First-principles data

## Ge2Pd6Si (space group P-6)
PET-OMAD-S (machine-learned potential) results
VRH shear modulus G: 45.32 GPa
Young's modulus (Voigt–Reuss–Hill average): 124.8 GPa
stiffness matrix element C11: 241.7 GPa
stiffness matrix element C12: 158.2 GPa
stiffness matrix element C13: 151.1 GPa
stiffness matrix element C33: 168.2 GPa

## CdMgO3Zn (space group Cm)
PBEsol+U results
effective mass of electrons: 0.21 mₑ

## O5Sr2W (space group Pnma), (001) in-plane biaxial strain of +2%
MACE-MPA-0 (machine-learned potential) results
volume: 14.8 Å^3/atom

## As2Cl2MnMo (space group Cm), (001) in-plane biaxial strain of +1.6%
rev-vdW-DF2 results
volume: 19.5 Å^3/atom

## Hf2SSe5Zr (space group P3m1)
PBE+D3(BJ) results
stiffness matrix element C33: 46.30 GPa
stiffness matrix element C44: 13.85 GPa

## AgAuTe (space group Fddd)
PBE+D3(BJ) results
volume: 26.2 Å^3/atom

## Ni2ReZn (space group Pmmm)
optB88-vdW results
remark: without LO-TO splitting
highest Γ-point phonon frequency: 250 1/cm

## gamma-TiAl (space group P4/mmm)
DFT-r2SCAN results
Debye temperature from elastic constants: 588.9 K

## CoNiO6Sb2 (space group P4mm)
SevenNet-0 (machine-learned potential) results
remark: without LO-TO splitting
highest Γ-point phonon frequency: 661 1/cm

## Mo2SSe3, 2D sheet
DFT (LDA) results
remark: doubtful
ionization potential (IP): 5.37 eV

## rutile titanium dioxide (space group P4_2/mnm), (001) in-plane biaxial strain of +3%
GW (G₀W₀@PBE) results
calculated minimum direct energy gap: 3.307 eV
measured: unstrained TiO2 (rutile, P42/mnm): smallest direct gap = 3.2 eV

## Ge2In2Te5 (space group P-3m1)
rev-vdW-DF2 results
remark: doubtful
DOS within ~0.2 eV of EF: 0.206 states/eV per atom

## CdCeO6Ru2 (space group R32), pressure: 2 GPa
DFT-PBEsol results
DOS within ~0.2 eV of EF: 0.602 states/eV per atom
spin polarization near the Fermi level: -43.29 %
maximum spin magnetic moment on a single atom: 0.712 Bohr magnetons

## Hf2ZrVSe8 (space group P-3m1)
PBE+D3(BJ) results
E_f: -1.13 eV/atom

## Br2CoCrS2, 2D sheet, biaxial in-plane strain ε = -1%
DFT-PBE results
DOS within ~0.2 eV of EF: 0.196 states/eV per atom
spin polarization near the Fermi level: 44.28 %
maximum spin magnetic moment on a single atom: 2.645 Bohr magnetons
strain-induced change in total energy: 2.039 meV per atom
avg. in-plane σ2D (tension > 0): -1.142 N/m

## hcp tin (space group P6_3/mmc)
DFT-PBE results
DOS within ~0.2 eV of EF: 0.538 states/eV per atom

## 2H-gallium arsenide, -2.25% [11-20] uniaxial strain
PET-MAD-S 1.6 (machine-learned potential) results
minimum optical phonon frequency ω_min at the Γ point (imaginary modes negative): 64.60 1/cm

## Tl2ClI (space group Amm2), -4.5% uniaxial strain along [100]
DFT-PBE results
calculated electronic band gap: 1.60 eV

## Ge2InNa5 (space group P2_1/m)
DFT-PBEsol results
a-axis length: 5.758 Å
unit-cell parameter b: 9.297 Å
cell length c: 8.291 Å
D_calc: 2.825 g/cm3
avg. NN distance rNN: 2.866 Å
β (conventional cell): 96.52 deg

## Cd3Na2Te4 (space group P-43m), pressure: 1 GPa
DFT-PBEsol results
a-axis length: 6.638 Å
D_calc: 5.074 g/cm3
avg. NN distance rNN: 2.871 Å
shortest Na–neighbor distance in the first coordination shell: 2.868 Å
longest center-to-vertex distance in the Na coordination polyhedron: 2.881 Å
ΔV/V: -3.094 %

## N4Sc3Ti (space group Pm-3m)
WC results
VRH shear modulus G: 184.2 GPa
Young's modulus (Voigt–Reuss–Hill average): 437.2 GPa
stiffness matrix element C11: 482.1 GPa
stiffness matrix element C12: 107.6 GPa
stiffness matrix element C44: 182.2 GPa

## Si4Ti3Zr (space group Pm), -3.6% [100] uniaxial strain
PBE+D2 results
calculated electronic band gap: 0.00 eV

## As2F12KRb (space group P-1), (001) in-plane biaxial strain of +0.8%
DFT-PBEsol results
a-axis length: 5.040 Å
unit-cell parameter b: 5.043 Å
cell length c: 9.985 Å
D_calc: 3.398 g/cm3
avg. NN distance rNN: 1.905 Å
shortest As–neighbor distance in the first coordination shell: 1.751 Å

## Cd3Pd3Sb2 (space group Pm)
DFT-PBE results
DOS(EF): 0.442 states/eV per atom

## Ga2SeTe (space group P-6m2), pressure: 3 GPa
DFT (LDA) results
volume: 24.3 Å^3/atom

## TiSiC2 (space group R3m), +2% biaxial strain in the (0001) plane, other dimensions held
DFT-PBEsol results
static dielectric constant κ: 20.1

## AlGaIn2O6 (space group Cm), (001) in-plane biaxial strain of +2%
PBE0@PBE results
calculated electronic band gap: 3.67 eV

## GaS, sheet, -0.8% uniaxial strain along a shortest lattice vector
PW91 results
calculated minimum direct energy gap: 2.352 eV

## CdHgSeTe (space group R3m), pressure: 3 GPa
DFT (LDA) results
remark: without LO-TO splitting
highest Γ-point phonon frequency: 185 1/cm

## Al3As2In3N4 (space group P3m1)
DFT-PBEsol results
volume: 16.7 Å^3/atom

## BaSrZr2O6 (space group P4/mmm)
DFT-PBE results
effective mass of electrons: 0.48 mₑ

## Al (space group Fm-3m)
DFT-PBEsol results
bulk elastic modulus: 83 GPa
measured: bulk modulus = 70 GPa (typical value)